Computed values

[HSE06 ΔSCF on r2SCAN+rVV10 geometries] clean amorphous InGaZnO4, surface In atom (bonded to 4 O, and to C of the adsorbate; 1.1 Å below the adsorbate-free surface's top heavy atom) beside intact adsorbed AlMe3, θ = 0.86 nm⁻² (remark: its lab check passed, but had no case like this; one small patch, and a learned potential made the glass; its calibration, in a metal, may not carry over; at best metastable, as a reacted form is lower): core-level In 3d5/2 binding energy (from the vacuum level of the adsorbate-free surface, calibrated to one measured line) = 450.45 eV